Task: estimate the r2SCAN ΔSCF on r2SCAN+rVV10 geometries result for an N atom (bonded to 2 C and Mo, and to Al of the surface) of intact adsorbed Mo(NMe2)4 on non-crystalline Al2O3 carrying 7.2 OH per nm² of surface (coverage = 0.90/nm2) (remark: not checked against measurements; one small patch, and a learned potential made the glass; the surface is metastable, as it has a lower form; at best metastable, as a reacted form is lower).
Answer: core-level N 1s binding-energy shift (relative to N bonded to 2 C and Mo in gaseous Mo(NMe2)4) 0.61 eV, initial-state part of the N 1s shift (relative to N bonded to 2 C and Mo in gaseous Mo(NMe2)4) 1.14 eV and final-state (screening) part of the N 1s shift (relative to N bonded to 2 C and Mo in gaseous Mo(NMe2)4) -0.53 eV

Q: What does r2SCAN-D4//PBE0-D3(BJ) give for the gas-phase reaction ZnH(OH) → Zn(OH) + H?
A: The DH_298 (bond dissociation enthalpy) is 334.7 kJ mol⁻¹.

Task: estimate the PBEsol ΔSCF on r2SCAN+rVV10 geometries result for a Hf atom (bonded to 4 I, and to 2 N of the surface) of intact adsorbed HfI4 on amorphous Si3N4 with NH2 and NH surface densities of 4.3 and 4.3 nm⁻², respectively (coverage = 0.86/nm2) (remark: not checked against measurements; one small patch, and a learned potential made the glass; the surface is metastable, as it has a lower form; at best metastable, as a reacted form is lower; less sure, as electrons probably drifted into a level that the hole pulls down; less sure for a transition metal in a compound).
Answer: XPS chemical shift of Hf 4f7/2 vs. Hf bonded to 4 I in HfI4(g) -2.43 eV

Q: What does PBE0-D3(BJ) give for the gas-phase reaction MoCl2(NH2)3 → MoCl2(NH2)2 + NH2 (remark: not checked against measurements)?
A: The DH_298 (bond dissociation enthalpy) is 261.3 kJ mol⁻¹ and the reaction entropy at 298 K and 1 bar is 189 J/(mol K).

Q: What does RPBE at r2SCAN's lattice give for the Cl_N defect in hexagonal GaN (charge +2, C3v symmetry, atom: the defect's Cl, with 4 Ga as neighbours)?
A: The Einstein frequency along the stiffest axis (all other atoms fixed, 72-site supercell, single k-point) is 278 cm^-1.

Task: estimate the DFT (r2SCAN) result for the (21-33)-twin boundary in A3-structured Ti (remark: r2SCAN puts another bulk phase lower; a lower structure may exist; may depend on the cell's size; the boundary is a wide layer).
Answer: distance from the center of the largest interstitial hole to the nearest nucleus 2.06 angstrom

Task: estimate the HSE06-D3(BJ) on r2SCAN+rVV10 geometries result for a parallel bilayer of BN midway between Ab Bc and Ab Ca stacking (ε_biaxial = -4%, registry given bottom first, anions in caps) (remark: not checked against measurements; sensitive to the layer spacing, which this method didn't relax).
Answer: energy relative to Ab Bc stacking 3.11 meV per unit cell

Q: What does scalar-relativistic MP2 give for the Mg–Ga pair (neutral atoms, isolated) (zero of energy at infinitely separated atoms, lowest electronic state obtained) (remark: not checked against measurements)?
A: The E_int at R = 0.2 Å is 7114.7 eV, the E_int at R = 0.25 Å is 4520.9 eV, the E_int at R = 0.3 Å is 2957.6 eV, the E_int at R = 0.35 Å is 2005.2 eV, the E_int at R = 0.4 Å is 1401.3 eV and the E_int at R = 0.45 Å is 1006.6 eV.

Task: estimate the r2SCAN on r2SCAN+rVV10 geometries result for a surface Mo atom (bonded to H, O and 10 Mo, and to S of the adsorbate; 1.1 Å below the adsorbate-free surface's top heavy atom) beside reacted EtSH (split into C2H5S (on Mo) and H (on Mo)) on Mo(110)-(2×1) with 0.5 ML of O in threefold hollow sites (coverage = 0.89/nm2) (remark: other products may be lower).
Answer: ground-state QTAIM charge of Mo 0.66 e and Bader charge on Mo in the core-hole state, including the charge of the hole 0.19 e

Task: estimate the RPBE//rev-vdW-DF2 result for the step in which adsorbed Sc(CH3)I2 and adsorbed H react to give adsorbed ScI2 and adsorbed CH4 on Al/Sc-terminated Al3Sc(111) (remark: this method puts whole depositions too far uphill).
Answer: energy change of the surface reaction, each species adsorbed on its own -0.17 eV

Q: What does r2SCAN on r2SCAN+rVV10 geometries give for a Cl atom (in Cl3Hf; bonded to Hf; accepting an H bond from O; one of 3 alike) of the adsorbed product of the step O-H* + HfCl4 → O-HfCl3* + HCl on hydroxylated rutile SnO2(110), with 4.7 terminal OH and 4.7 bridging OH per nm² (coverage = 0.78/nm2) (remark: the product may have lower forms)?
A: The ground-state QTAIM charge of Cl is -0.67 e, the Bader charge on Cl in the core-hole state, including the charge of the hole is 0.07 e, the gain in QTAIM electron population of the adsorbate due to the core hole (exaggerates the charge transfer) is 0.19 and the spread of the Cl 2p3/2 initial-state shifts across like atoms (highest minus lowest) is 0.26 eV.

Q: What does r2SCAN ΔSCF give for a Ga atom (neighbours O at 1.80, 1.85, 1.85 and 1.85 Å; nearest metal Zn at 2.90 Å) in amorphous In-Ga-Zn oxide (In:Ga:Zn = 1:1:4) (defect-free, quenched sample 1) (remark: not checked against measurements; a learned potential made the glass)?
A: The Ga 2p binding energy relative to the average for gallium in the defect-free film is -0.09 eV.

Q: What does ωB97M-V//ωB97X-D3(BJ) give for the gas-phase dissociation SnMe3(CH2SiMe3)⁺ → SnMe3 + CH2SiMe3⁺ (rearranged) (remark: not checked against measurements)?
A: The dissociation energy at 0 K is 1.11 eV.

Task: estimate the harmonic transition-state theory on r2SCAN+rVV10//rev-vdW-DF2 result for CH3CH2CHC* → CH3CHCHC* + H* on Ir(211) (remark: the same calculation in rev-vdW-DF2 missed its lab check on barriers).
Answer: log10 of the forward rate constant in s⁻¹ at 200 °C 8.5, log10 of the forward rate constant in s⁻¹ at 300 °C 9.3, log10 of the forward rate constant in s⁻¹ at 400 °C 9.8 and 300 °C reverse rate constant per site at unit coverages, log10(k/s⁻¹) 2.2

Q: What does LAK on r2SCAN geometries give for an O atom (bonded to 2 Ga and 1 Zn at 1.82 to 2.01 Å) (the lower in coupling of 2 such) in low-density amorphous InGaZnO4 (4.75 g/cm³) (melt-quench model no. 2, without defects) (remark: such values missed their lab check; a learned potential made the glass)?
A: The electric quadrupole coupling constant C_Q of the O-17 nucleus is 3.99 MHz.

Q: What does rev-vdW-DF2 give for the reaction CH2NH2* → CH2NH* + H* on Si-terminated ZrSi2(021) (axes c < a < b)?
A: The nitrogen-hydrogen distance in the activated complex (bond being broken) is 1.56 angstrom, the absolute value of the transition-state imaginary frequency, frozen slab is 1171 cm^-1, the net atomic Bader charges summed over the adsorbate in the transition state is -1.10 e and the E_ZPE(TS) − E_ZPE(IS) is -0.24 eV.